Relaxed structures from a DFT study of these cases:
- a 2-atom Ta cluster on bare rutile TiO2(110)
- a single Ta adatom on bare rutile TiO2(110)
- a 3-atom Ta cluster on bare rutile TiO2(110)
- a 4-atom Ta cluster on bare rutile TiO2(110)
- a 5-atom Ta cluster on bare rutile TiO2(110)
- a 6-atom Ta cluster on bare rutile TiO2(110)

They can include metastable forms and reference structures, such as a clean host or a free molecule. Learned potentials proposed many of the starting structures, and made any amorphous part.

A slab (H12O78Ta3Ti36, net moment 0.5 μB), relaxed in r2SCAN+rVV10 with the first 54 atoms held:
129
Lattice="10.9719 0 0 3.3121 10.4601 0 0 0 28.6" pbc="T T F"
H 0.693 0.504 2
H 3.074 2.247 2
H 5.455 3.991 2
H 7.836 5.734 2
H 10.216 7.477 2
H 12.597 9.221 2
H 6.2 1.511 2.433
O 2.484 1.582 2.391
O 4.865 3.325 2.391
H 8.581 3.255 2.433
H 10.962 4.998 2.433
O 7.245 5.068 2.391
H 2.371 6.741 2.433
O 9.626 6.812 2.391
H 4.751 8.485 2.433
O 12.007 8.555 2.391
H 7.132 10.228 2.433
O 3.415 10.298 2.391
O 6.676 0.872 3.001
O 9.057 2.615 3.001
O 11.438 4.358 3.001
O 2.846 6.102 3.001
O 5.227 7.845 3.001
O 7.608 9.588 3.001
Ti 0 0 4.27
Ti 5.486 0 4.27
O 9.032 0.152 4.27
O 4.321 1.591 4.27
Ti 2.381 1.743 4.27
Ti 7.867 1.743 4.27
O 11.413 1.895 4.27
O 6.701 3.335 4.27
Ti 4.761 3.487 4.27
Ti 10.247 3.487 4.27
O 2.821 3.639 4.27
O 9.082 5.078 4.27
Ti 1.656 5.23 4.27
Ti 7.142 5.23 4.27
O 5.202 5.382 4.27
O 11.463 6.822 4.27
Ti 4.037 6.973 4.27
Ti 9.523 6.973 4.27
O 7.583 7.125 4.27
O 2.871 8.565 4.27
Ti 6.417 8.717 4.27
Ti 11.903 8.717 4.27
O 9.964 8.869 4.27
O 5.252 10.308 4.27
O 6.676 0.872 5.538
O 9.057 2.615 5.538
O 11.438 4.358 5.538
O 2.846 6.102 5.538
O 5.227 7.845 5.538
O 7.608 9.588 5.538
O 2.394 1.731 6.291
O 4.779 3.477 6.305
O 7.166 5.224 6.316
O 9.535 6.959 6.316
O 11.922 8.707 6.305
O 3.336 10.455 6.29
Ti 3.539 2.582 7.466
Ti 9.06 2.599 7.541
Ti 5.955 4.331 7.451
Ti 11.455 4.365 7.54
Ti 8.348 6.095 7.487
Ti 5.231 7.817 7.522
Ti 10.748 7.852 7.45
Ti 7.635 9.591 7.521
Ti 13.156 9.614 7.465
O 8.63 0.705 7.573
Ti 1.211 0.86 7.561
O 4.746 1.019 7.579
O 11.007 2.459 7.575
O 7.114 2.765 7.562
O 2.425 4.197 7.573
O 9.5 4.517 7.568
O 4.806 5.928 7.553
O 11.89 6.264 7.562
O 7.192 7.669 7.557
O 3.299 7.994 7.579
O 9.573 9.418 7.553
O 5.684 9.729 7.58
Ti 6.689 0.863 7.718
Ti 2.859 6.094 7.718
O 2.409 1.746 8.798
O 3.316 10.443 8.797
O 4.805 3.503 8.858
O 7.156 5.223 8.878
O 9.538 6.967 8.879
O 11.888 8.689 8.858
O 6.684 0.856 9.629
O 8.983 2.635 9.553
O 11.45 4.443 9.552
O 2.869 6.098 9.629
O 5.252 7.752 9.553
O 7.699 9.543 9.551
Ti 4.83 3.517 10.637
Ti 10.224 3.53 10.62
Ti 6.502 8.613 10.572
Ti 11.867 8.669 10.636
Ti 2.488 1.814 10.691
O 11.43 1.884 10.652
Ti 7.158 5.211 10.663
Ti 9.545 6.96 10.663
O 5.273 10.292 10.715
Ti 14.196 10.389 10.691
O 8.998 0.062 10.935
O 4.386 1.661 10.941
O 2.928 3.652 10.936
O 2.796 8.532 10.941
O 9.084 5.089 11.02
O 7.614 7.095 11.031
Ti 5.535 0.036 11.062
Ti 7.905 1.73 11.077
O 6.751 3.371 11.066
Ti 1.668 5.197 11.076
O 5.274 5.393 11.067
O 11.423 6.795 11.064
Ti 3.998 6.945 11.063
O 9.944 8.81 11.064
O 9.327 2.406 12.139
O 11.565 4.044 12.137
O 6.702 0.864 12.164
O 2.855 6.083 12.164
O 5.114 8.132 12.171
O 7.378 9.789 12.169
Ta 11.317 2.034 12.718
Ta 5.471 10.021 12.716
Ta 1.202 0.9 14.764

A slab (H12O78Ta3Ti36, net moment 3.6 μB), relaxed in r2SCAN+rVV10 with the first 54 atoms held:
129
Lattice="10.9719 0 0 3.3121 10.4601 0 0 0 28.6" pbc="T T F"
H 0.693 0.504 2
H 3.074 2.247 2
H 5.455 3.991 2
H 7.836 5.734 2
H 10.216 7.477 2
H 12.597 9.221 2
H 6.2 1.511 2.433
O 2.484 1.582 2.391
O 4.865 3.325 2.391
H 8.581 3.255 2.433
H 10.962 4.998 2.433
O 7.245 5.068 2.391
H 2.371 6.741 2.433
O 9.626 6.812 2.391
H 4.751 8.485 2.433
O 12.007 8.555 2.391
H 7.132 10.228 2.433
O 3.415 10.298 2.391
O 6.676 0.872 3.001
O 9.057 2.615 3.001
O 11.438 4.358 3.001
O 2.846 6.102 3.001
O 5.227 7.845 3.001
O 7.608 9.588 3.001
Ti 0 0 4.27
Ti 5.486 0 4.27
O 9.032 0.152 4.27
O 4.321 1.591 4.27
Ti 2.381 1.743 4.27
Ti 7.867 1.743 4.27
O 11.413 1.895 4.27
O 6.701 3.335 4.27
Ti 4.761 3.487 4.27
Ti 10.247 3.487 4.27
O 2.821 3.639 4.27
O 9.082 5.078 4.27
Ti 1.656 5.23 4.27
Ti 7.142 5.23 4.27
O 5.202 5.382 4.27
O 11.463 6.822 4.27
Ti 4.037 6.973 4.27
Ti 9.523 6.973 4.27
O 7.583 7.125 4.27
O 2.871 8.565 4.27
Ti 6.417 8.717 4.27
Ti 11.903 8.717 4.27
O 9.964 8.869 4.27
O 5.252 10.308 4.27
O 6.676 0.872 5.538
O 9.057 2.615 5.538
O 11.438 4.358 5.538
O 2.846 6.102 5.538
O 5.227 7.845 5.538
O 7.608 9.588 5.538
O 2.413 1.726 6.316
O 4.777 3.462 6.31
O 7.17 5.233 6.308
O 9.539 6.954 6.309
O 11.907 8.706 6.293
O 3.351 10.439 6.304
Ti 5.991 4.369 7.448
Ti 1.199 0.852 7.468
Ti 6.707 0.882 7.495
O 11.006 2.435 7.531
Ti 3.595 2.614 7.5
O 7.136 2.77 7.546
Ti 11.443 4.331 7.514
O 4.805 5.926 7.516
Ti 2.86 6.095 7.55
Ti 8.39 6.122 7.532
Ti 5.222 7.816 7.508
O 3.292 7.989 7.536
Ti 13.07 9.547 7.458
Ti 7.638 9.581 7.481
O 8.638 0.711 7.555
O 4.747 1.02 7.578
Ti 9.074 2.604 7.616
O 2.432 4.188 7.564
O 9.511 4.5 7.599
O 11.892 6.233 7.598
O 7.171 7.682 7.591
Ti 10.712 7.822 7.569
O 9.571 9.44 7.557
O 5.684 9.733 7.623
O 9.513 6.997 8.823
O 11.955 8.701 8.801
O 0.019 0.038 8.855
O 2.381 1.763 8.86
O 4.784 3.48 8.865
O 7.125 5.184 8.853
O 11.465 4.214 9.549
O 5.102 7.747 9.547
O 6.745 0.957 9.553
O 2.959 6.08 9.597
O 7.69 9.611 9.58
O 9.069 2.595 9.66
Ti 6.311 8.789 10.498
Ti 1.733 5.091 10.562
Ti 0.091 0.109 10.65
Ti 5.576 0.192 10.66
Ti 2.359 1.762 10.666
Ti 4.808 3.479 10.677
Ti 7.075 5.064 10.661
O 11.521 6.768 10.679
Ti 12.123 8.742 10.676
Ti 9.421 6.967 10.789
O 7.456 7.085 10.832
O 10.048 8.873 10.787
O 9.096 0.128 11.015
O 4.317 1.56 11.032
Ti 8.03 1.763 11.028
O 9.034 5.079 10.959
O 3.005 8.645 10.973
O 5.331 10.338 11.02
O 6.669 3.213 11.143
Ti 10.217 3.53 11.071
O 2.857 3.637 11.074
O 5.178 5.333 11.149
Ti 4.135 6.997 11.076
O 11.481 1.963 11.166
O 6.652 0.406 12.221
O 9.086 2.618 12.199
O 11.333 4.711 12.196
O 5.463 7.857 12.203
O 2.672 6.467 12.307
Ta 11.768 6.575 12.625
Ta 7.356 7.71 12.778
Ta 9.911 8.891 12.784
O 8.482 8.561 14.054

A slab (H12O78Ta3Ti36, net moment 3.4 μB), relaxed in PBEsol with the first 54 atoms held:
129
Lattice="10.9719 0 0 3.3121 10.4601 0 0 0 28.6" pbc="T T F"
H 0.693 0.504 2
H 3.074 2.247 2
H 5.455 3.991 2
H 7.836 5.734 2
H 10.216 7.477 2
H 12.597 9.221 2
H 6.2 1.511 2.433
O 2.484 1.582 2.391
O 4.865 3.325 2.391
H 8.581 3.255 2.433
H 10.962 4.998 2.433
O 7.245 5.068 2.391
H 2.371 6.741 2.433
O 9.626 6.812 2.391
H 4.751 8.485 2.433
O 12.007 8.555 2.391
H 7.132 10.228 2.433
O 3.415 10.298 2.391
O 6.676 0.872 3.001
O 9.057 2.615 3.001
O 11.438 4.358 3.001
O 2.846 6.102 3.001
O 5.227 7.845 3.001
O 7.608 9.588 3.001
Ti 0 0 4.27
Ti 5.486 0 4.27
O 9.032 0.152 4.27
O 4.321 1.591 4.27
Ti 2.381 1.743 4.27
Ti 7.867 1.743 4.27
O 11.413 1.895 4.27
O 6.701 3.335 4.27
Ti 4.761 3.487 4.27
Ti 10.247 3.487 4.27
O 2.821 3.639 4.27
O 9.082 5.078 4.27
Ti 1.656 5.23 4.27
Ti 7.142 5.23 4.27
O 5.202 5.382 4.27
O 11.463 6.822 4.27
Ti 4.037 6.973 4.27
Ti 9.523 6.973 4.27
O 7.583 7.125 4.27
O 2.871 8.565 4.27
Ti 6.417 8.717 4.27
Ti 11.903 8.717 4.27
O 9.964 8.869 4.27
O 5.252 10.308 4.27
O 6.676 0.872 5.538
O 9.057 2.615 5.538
O 11.438 4.358 5.538
O 2.846 6.102 5.538
O 5.227 7.845 5.538
O 7.608 9.588 5.538
O 2.407 1.735 6.322
O 4.771 3.46 6.314
O 7.176 5.219 6.301
O 9.562 6.971 6.308
O 11.903 8.697 6.311
O 3.333 10.443 6.313
Ti 5.989 4.372 7.42
Ti 1.183 0.855 7.451
Ti 6.703 0.88 7.508
O 11.011 2.44 7.548
Ti 3.59 2.607 7.496
Ti 11.444 4.335 7.521
O 4.823 5.936 7.511
Ti 2.875 6.094 7.539
Ti 8.415 6.14 7.49
Ti 5.228 7.837 7.502
Ti 13.049 9.541 7.471
Ti 7.632 9.577 7.507
O 8.63 0.709 7.571
O 4.737 1.023 7.583
O 7.126 2.769 7.563
O 2.435 4.188 7.566
O 9.514 4.501 7.593
O 11.908 6.238 7.614
O 7.174 7.68 7.563
Ti 10.723 7.827 7.614
O 3.297 7.992 7.552
O 9.56 9.435 7.578
O 5.676 9.745 7.586
Ti 9.069 2.608 7.693
O 7.123 5.197 8.833
O 9.514 6.951 8.823
O 11.947 8.718 8.837
O 0.028 0.034 8.863
O 2.382 1.77 8.879
O 4.766 3.498 8.877
O 6.702 0.934 9.564
O 9.073 2.6 9.646
O 11.468 4.241 9.57
O 3.03 6.072 9.589
O 5.153 7.811 9.569
O 7.612 9.583 9.587
Ti 0.041 0.088 10.637
Ti 1.767 5.134 10.556
Ti 7.092 5.057 10.594
Ti 6.234 8.803 10.617
Ti 5.531 0.151 10.683
Ti 2.396 1.808 10.663
Ti 4.763 3.476 10.665
O 11.575 6.765 10.66
O 9.973 8.827 10.721
Ti 12.089 8.754 10.745
Ti 9.549 6.86 10.792
O 9.134 0.15 10.985
O 4.306 1.583 11.04
O 8.963 5.016 11.016
O 7.547 7.018 10.952
O 3.004 8.666 11.007
O 5.284 10.376 10.999
Ti 7.938 1.718 11.087
O 11.48 1.92 11.123
O 6.664 3.252 11.072
Ti 10.206 3.469 11.057
O 2.84 3.649 11.132
O 5.225 5.335 11.147
Ti 4.11 6.961 11.107
O 6.783 0.507 12.132
O 9.073 2.581 12.194
O 11.237 4.717 12.194
O 2.619 6.419 12.237
O 5.561 7.86 12.19
O 7.793 9.436 12.262
Ta 11.677 6.562 12.642
Ta 9.972 8.857 12.686
Ta 7.633 7.66 12.798

A slab (H12O78Ta3Ti36, net moment 3.5 μB), relaxed in rev-vdW-DF2 with the first 54 atoms held:
129
Lattice="10.9719 0 0 3.3121 10.4601 0 0 0 28.6" pbc="T T F"
H 0.693 0.504 2
H 3.074 2.247 2
H 5.455 3.991 2
H 7.836 5.734 2
H 10.216 7.477 2
H 12.597 9.221 2
H 6.2 1.511 2.433
O 2.484 1.582 2.391
O 4.865 3.325 2.391
H 8.581 3.255 2.433
H 10.962 4.998 2.433
O 7.245 5.068 2.391
H 2.371 6.741 2.433
O 9.626 6.812 2.391
H 4.751 8.485 2.433
O 12.007 8.555 2.391
H 7.132 10.228 2.433
O 3.415 10.298 2.391
O 6.676 0.872 3.001
O 9.057 2.615 3.001
O 11.438 4.358 3.001
O 2.846 6.102 3.001
O 5.227 7.845 3.001
O 7.608 9.588 3.001
Ti 0 0 4.27
Ti 5.486 0 4.27
O 9.032 0.152 4.27
O 4.321 1.591 4.27
Ti 2.381 1.743 4.27
Ti 7.867 1.743 4.27
O 11.413 1.895 4.27
O 6.701 3.335 4.27
Ti 4.761 3.487 4.27
Ti 10.247 3.487 4.27
O 2.821 3.639 4.27
O 9.082 5.078 4.27
Ti 1.656 5.23 4.27
Ti 7.142 5.23 4.27
O 5.202 5.382 4.27
O 11.463 6.822 4.27
Ti 4.037 6.973 4.27
Ti 9.523 6.973 4.27
O 7.583 7.125 4.27
O 2.871 8.565 4.27
Ti 6.417 8.717 4.27
Ti 11.903 8.717 4.27
O 9.964 8.869 4.27
O 5.252 10.308 4.27
O 6.676 0.872 5.538
O 9.057 2.615 5.538
O 11.438 4.358 5.538
O 2.846 6.102 5.538
O 5.227 7.845 5.538
O 7.608 9.588 5.538
O 2.408 1.732 6.334
O 4.775 3.457 6.327
O 7.179 5.215 6.315
O 9.562 6.965 6.323
O 11.907 8.697 6.325
O 3.333 10.44 6.326
Ti 5.992 4.365 7.443
Ti 1.187 0.85 7.473
Ti 6.705 0.877 7.524
Ti 3.592 2.603 7.521
Ti 11.443 4.33 7.527
O 4.822 5.931 7.53
Ti 8.415 6.134 7.52
Ti 5.231 7.834 7.526
Ti 13.051 9.54 7.495
Ti 7.635 9.572 7.522
O 8.634 0.706 7.6
O 4.742 1.022 7.605
O 11.012 2.437 7.571
O 7.129 2.768 7.599
O 2.434 4.183 7.583
O 9.513 4.498 7.625
Ti 2.877 6.091 7.564
O 11.905 6.235 7.634
O 7.178 7.676 7.579
Ti 10.724 7.821 7.637
O 3.299 7.991 7.581
O 9.566 9.432 7.593
O 5.678 9.742 7.607
Ti 9.072 2.603 7.771
O 0.03 0.035 8.898
O 2.386 1.766 8.919
O 4.765 3.495 8.915
O 7.121 5.203 8.871
O 9.516 6.954 8.867
O 11.945 8.71 8.875
O 6.704 0.919 9.612
O 11.469 4.232 9.607
O 3.02 6.061 9.623
O 5.176 7.799 9.608
O 7.619 9.579 9.616
O 9.08 2.594 9.699
Ti 1.767 5.12 10.585
Ti 7.093 5.063 10.641
Ti 0.047 0.082 10.682
Ti 5.531 0.134 10.729
Ti 2.401 1.796 10.713
Ti 4.766 3.471 10.713
O 11.579 6.753 10.733
Ti 6.255 8.784 10.673
Ti 12.089 8.746 10.789
O 9.979 8.824 10.8
Ti 9.549 6.859 10.852
O 9.133 0.145 11.038
O 7.546 7.027 11.019
O 3.007 8.654 11.039
O 4.313 1.573 11.099
O 6.671 3.249 11.123
Ti 10.214 3.462 11.134
O 8.97 5.012 11.065
O 5.291 10.361 11.051
Ti 7.926 1.706 11.173
O 11.482 1.915 11.186
O 2.84 3.644 11.191
O 5.224 5.33 11.201
Ti 4.127 6.971 11.181
O 6.781 0.512 12.211
O 9.073 2.576 12.278
O 11.248 4.706 12.274
O 2.639 6.421 12.331
O 5.544 7.85 12.261
O 7.785 9.42 12.334
Ta 11.702 6.553 12.731
Ta 9.982 8.844 12.783
Ta 7.642 7.64 12.899

A slab (H12O78Ta3Ti36), relaxed in PBEsol with the first 54 atoms held:
129
Lattice="10.9719 0 0 3.3121 10.4601 0 0 0 28.6" pbc="T T F"
H 0.693 0.504 2
H 3.074 2.247 2
H 5.455 3.991 2
H 7.836 5.734 2
H 10.216 7.477 2
H 12.597 9.221 2
H 6.2 1.511 2.433
O 2.484 1.582 2.391
O 4.865 3.325 2.391
H 8.581 3.255 2.433
H 10.962 4.998 2.433
O 7.245 5.068 2.391
H 2.371 6.741 2.433
O 9.626 6.812 2.391
H 4.751 8.485 2.433
O 12.007 8.555 2.391
H 7.132 10.228 2.433
O 3.415 10.298 2.391
O 6.676 0.872 3.001
O 9.057 2.615 3.001
O 11.438 4.358 3.001
O 2.846 6.102 3.001
O 5.227 7.845 3.001
O 7.608 9.588 3.001
Ti 0 0 4.27
Ti 5.486 0 4.27
O 9.032 0.152 4.27
O 4.321 1.591 4.27
Ti 2.381 1.743 4.27
Ti 7.867 1.743 4.27
O 11.413 1.895 4.27
O 6.701 3.335 4.27
Ti 4.761 3.487 4.27
Ti 10.247 3.487 4.27
O 2.821 3.639 4.27
O 9.082 5.078 4.27
Ti 1.656 5.23 4.27
Ti 7.142 5.23 4.27
O 5.202 5.382 4.27
O 11.463 6.822 4.27
Ti 4.037 6.973 4.27
Ti 9.523 6.973 4.27
O 7.583 7.125 4.27
O 2.871 8.565 4.27
Ti 6.417 8.717 4.27
Ti 11.903 8.717 4.27
O 9.964 8.869 4.27
O 5.252 10.308 4.27
O 6.676 0.872 5.538
O 9.057 2.615 5.538
O 11.438 4.358 5.538
O 2.846 6.102 5.538
O 5.227 7.845 5.538
O 7.608 9.588 5.538
O 2.4 1.733 6.313
O 4.775 3.471 6.316
O 7.168 5.224 6.318
O 9.536 6.957 6.319
O 11.928 8.71 6.316
O 3.332 10.45 6.313
Ti 1.213 0.86 7.513
Ti 3.569 2.599 7.476
Ti 9.061 2.602 7.531
Ti 5.966 4.346 7.456
Ti 11.457 4.358 7.53
O 4.804 5.926 7.546
Ti 8.348 6.098 7.491
Ti 5.23 7.822 7.53
Ti 10.736 7.841 7.457
O 9.575 9.42 7.547
Ti 7.635 9.587 7.528
Ti 13.127 9.596 7.474
O 8.636 0.703 7.574
O 4.745 1.023 7.586
O 11.014 2.45 7.566
O 7.117 2.765 7.559
O 2.426 4.19 7.575
O 9.501 4.516 7.568
O 11.89 6.261 7.559
O 7.192 7.669 7.556
O 3.296 7.996 7.586
O 5.678 9.737 7.577
Ti 6.689 0.864 7.685
Ti 2.858 6.094 7.686
O 2.399 1.741 8.841
O 3.322 10.451 8.841
O 4.801 3.501 8.862
O 7.151 5.22 8.872
O 9.542 6.971 8.872
O 11.891 8.693 8.862
O 9.005 2.633 9.545
O 11.446 4.42 9.546
O 5.254 7.758 9.543
O 7.692 9.544 9.544
O 6.693 0.858 9.621
O 2.865 6.089 9.621
Ti 4.827 3.514 10.643
Ti 10.161 3.615 10.6
Ti 6.538 8.563 10.587
Ti 11.87 8.672 10.643
Ti 2.528 1.829 10.662
Ti 7.135 5.203 10.662
Ti 9.562 6.981 10.662
Ti 14.171 10.355 10.661
O 11.434 1.878 10.807
O 5.265 10.302 10.806
O 4.37 1.633 10.95
O 2.829 8.539 10.95
Ti 5.55 0.009 11.047
O 9.017 0.09 10.956
Ti 7.849 1.722 11.044
O 2.897 3.643 10.956
Ti 1.694 5.25 11.045
Ti 4.022 6.925 11.047
O 6.743 3.365 11.063
O 9.073 5.103 11.052
O 5.265 5.384 11.068
O 11.433 6.799 11.063
O 7.625 7.08 11.055
O 9.954 8.818 11.068
O 6.694 0.864 12.16
O 9.21 2.426 12.214
O 11.584 4.165 12.216
O 2.86 6.092 12.16
O 5.112 8.017 12.218
O 7.491 9.759 12.219
Ta 11.122 2.308 12.666
Ta 5.587 9.866 12.66
Ta 1.212 0.864 14.407

A slab (H12O78Ta3Ti36, net moment 0.1 μB), relaxed in rev-vdW-DF2 with the first 54 atoms held:
129
Lattice="10.9719 0 0 3.3121 10.4601 0 0 0 28.6" pbc="T T F"
H 0.693 0.504 2
H 3.074 2.247 2
H 5.455 3.991 2
H 7.836 5.734 2
H 10.216 7.477 2
H 12.597 9.221 2
H 6.2 1.511 2.433
O 2.484 1.582 2.391
O 4.865 3.325 2.391
H 8.581 3.255 2.433
H 10.962 4.998 2.433
O 7.245 5.068 2.391
H 2.371 6.741 2.433
O 9.626 6.812 2.391
H 4.751 8.485 2.433
O 12.007 8.555 2.391
H 7.132 10.228 2.433
O 3.415 10.298 2.391
O 6.676 0.872 3.001
O 9.057 2.615 3.001
O 11.438 4.358 3.001
O 2.846 6.102 3.001
O 5.227 7.845 3.001
O 7.608 9.588 3.001
Ti 0 0 4.27
Ti 5.486 0 4.27
O 9.032 0.152 4.27
O 4.321 1.591 4.27
Ti 2.381 1.743 4.27
Ti 7.867 1.743 4.27
O 11.413 1.895 4.27
O 6.701 3.335 4.27
Ti 4.761 3.487 4.27
Ti 10.247 3.487 4.27
O 2.821 3.639 4.27
O 9.082 5.078 4.27
Ti 1.656 5.23 4.27
Ti 7.142 5.23 4.27
O 5.202 5.382 4.27
O 11.463 6.822 4.27
Ti 4.037 6.973 4.27
Ti 9.523 6.973 4.27
O 7.583 7.125 4.27
O 2.871 8.565 4.27
Ti 6.417 8.717 4.27
Ti 11.903 8.717 4.27
O 9.964 8.869 4.27
O 5.252 10.308 4.27
O 6.676 0.872 5.538
O 9.057 2.615 5.538
O 11.438 4.358 5.538
O 2.846 6.102 5.538
O 5.227 7.845 5.538
O 7.608 9.588 5.538
O 2.385 1.722 6.29
O 4.79 3.486 6.314
O 7.163 5.221 6.333
O 9.542 6.96 6.33
O 11.937 8.716 6.327
O 3.334 10.454 6.316
Ti 3.529 2.567 7.47
Ti 5.942 4.332 7.48
Ti 11.463 4.362 7.542
Ti 8.352 6.096 7.499
Ti 10.768 7.867 7.463
Ti 7.635 9.59 7.54
Ti 13.184 9.636 7.527
O 8.626 0.708 7.615
Ti 1.214 0.869 7.617
O 4.751 1.019 7.578
O 11.003 2.462 7.59
Ti 9.053 2.594 7.573
O 7.118 2.769 7.599
O 2.424 4.198 7.566
O 9.499 4.518 7.598
O 4.805 5.923 7.582
O 11.889 6.263 7.587
O 7.195 7.668 7.584
Ti 5.224 7.823 7.575
O 3.298 7.989 7.622
O 9.578 9.421 7.582
O 5.685 9.72 7.604
Ti 6.68 0.866 7.794
Ti 2.858 6.086 7.79
O 2.431 1.759 8.797
O 4.784 3.476 8.902
O 7.156 5.222 8.91
O 9.541 6.971 8.908
O 11.888 8.69 8.905
O 3.322 10.455 8.869
O 8.99 2.618 9.602
O 11.485 4.418 9.566
O 5.236 7.744 9.597
O 7.701 9.594 9.564
O 6.633 0.885 9.679
O 2.868 6.046 9.671
Ti 10.211 3.613 10.63
Ti 6.551 8.617 10.624
Ti 4.842 3.529 10.691
Ti 7.155 5.218 10.698
Ti 9.559 6.978 10.693
Ti 11.874 8.674 10.69
O 5.271 10.248 10.744
Ti 2.366 1.701 10.761
O 11.395 1.905 10.756
Ti 14.204 10.379 10.845
O 8.983 0.06 11.024
O 2.791 8.522 11.022
Ti 5.517 0.055 11.141
O 6.762 3.389 11.13
O 9.083 5.113 11.058
Ti 1.742 5.205 11.133
O 5.288 5.389 11.129
O 11.428 6.808 11.101
O 7.638 7.086 11.06
O 9.957 8.817 11.104
Ti 7.927 1.747 11.171
O 2.977 3.65 11.217
Ti 4.074 6.998 11.161
O 4.394 1.728 11.296
O 11.472 4.069 12.122
O 7.364 9.671 12.118
O 9.313 2.486 12.2
O 2.862 6.123 12.245
O 5.2 8.09 12.196
O 6.726 0.849 12.254
Ta 11.359 2.046 12.77
Ta 5.387 10.16 12.764
Ta 2.998 2.116 13.081

A slab (H12O78Ta4Ti36), relaxed in r2SCAN+rVV10 with the first 54 atoms held:
130
Lattice="10.9719 0 0 3.3121 10.4601 0 0 0 28.6" pbc="T T F"
H 0.693 0.504 2
H 3.074 2.247 2
H 5.455 3.991 2
H 7.836 5.734 2
H 10.216 7.477 2
H 12.597 9.221 2
H 6.2 1.511 2.433
O 2.484 1.582 2.391
O 4.865 3.325 2.391
H 8.581 3.255 2.433
H 10.962 4.998 2.433
O 7.245 5.068 2.391
H 2.371 6.741 2.433
O 9.626 6.812 2.391
H 4.751 8.485 2.433
O 12.007 8.555 2.391
H 7.132 10.228 2.433
O 3.415 10.298 2.391
O 6.676 0.872 3.001
O 9.057 2.615 3.001
O 11.438 4.358 3.001
O 2.846 6.102 3.001
O 5.227 7.845 3.001
O 7.608 9.588 3.001
Ti 0 0 4.27
Ti 5.486 0 4.27
O 9.032 0.152 4.27
O 4.321 1.591 4.27
Ti 2.381 1.743 4.27
Ti 7.867 1.743 4.27
O 11.413 1.895 4.27
O 6.701 3.335 4.27
Ti 4.761 3.487 4.27
Ti 10.247 3.487 4.27
O 2.821 3.639 4.27
O 9.082 5.078 4.27
Ti 1.656 5.23 4.27
Ti 7.142 5.23 4.27
O 5.202 5.382 4.27
O 11.463 6.822 4.27
Ti 4.037 6.973 4.27
Ti 9.523 6.973 4.27
O 7.583 7.125 4.27
O 2.871 8.565 4.27
Ti 6.417 8.717 4.27
Ti 11.903 8.717 4.27
O 9.964 8.869 4.27
O 5.252 10.308 4.27
O 6.676 0.872 5.538
O 9.057 2.615 5.538
O 11.438 4.358 5.538
O 2.846 6.102 5.538
O 5.227 7.845 5.538
O 7.608 9.588 5.538
O 2.391 1.724 6.311
O 4.782 3.474 6.305
O 7.175 5.227 6.306
O 9.554 6.969 6.298
O 11.924 8.706 6.301
O 3.32 10.438 6.297
Ti 3.566 2.593 7.439
Ti 6.001 4.372 7.441
Ti 1.127 0.804 7.492
Ti 6.689 0.857 7.51
O 4.733 1.019 7.538
O 11.003 2.447 7.537
O 7.134 2.775 7.535
O 2.42 4.178 7.525
O 4.817 5.937 7.521
Ti 2.859 6.099 7.51
Ti 8.426 6.152 7.499
O 7.189 7.691 7.541
O 8.624 0.73 7.574
Ti 9.066 2.629 7.556
Ti 11.454 4.326 7.555
O 9.522 4.506 7.551
O 11.9 6.224 7.584
Ti 5.261 7.825 7.565
Ti 10.766 7.86 7.57
O 3.318 7.975 7.587
O 9.545 9.439 7.572
Ti 7.6 9.59 7.564
Ti 13.073 9.556 7.577
O 5.674 9.725 7.553
O 0.033 0.006 8.839
O 4.782 3.484 8.85
O 9.518 6.954 8.837
O 11.916 8.709 8.79
O 2.408 1.746 8.861
O 7.138 5.212 8.853
O 6.609 0.969 9.493
O 2.95 5.975 9.493
O 9.073 2.705 9.577
O 11.463 4.239 9.576
O 5.34 7.798 9.582
O 7.529 9.614 9.581
Ti 2.43 1.757 10.638
Ti 4.813 3.502 10.638
Ti 7.101 5.177 10.648
Ti 5.39 0.055 10.707
O 9.042 0.204 10.718
Ti 7.85 1.852 10.675
Ti 1.708 5.092 10.677
O 11.481 6.741 10.716
Ti 4.161 6.898 10.707
O 2.944 8.53 10.725
O 9.917 8.877 10.726
Ti 0.11 0.055 10.794
Ti 9.427 6.881 10.788
Ti 11.914 8.701 10.809
O 4.326 1.615 11.04
O 11.52 1.92 11.045
O 2.866 3.607 11.04
O 9.031 5.019 11.033
O 7.534 7.064 11.041
O 5.333 10.372 11.044
O 6.697 3.309 11.098
Ti 10.258 3.479 11.133
O 5.2 5.352 11.11
Ti 6.437 8.698 11.13
O 6.866 0.616 12.094
O 9.131 2.323 12.146
O 11.417 4.617 12.147
O 2.68 6.328 12.093
O 4.99 7.976 12.15
O 7.874 9.459 12.152
Ta 8.887 0.17 12.723
Ta 11.634 6.772 12.72
Ta 2.834 8.396 12.733
Ta 10.024 9.011 12.731
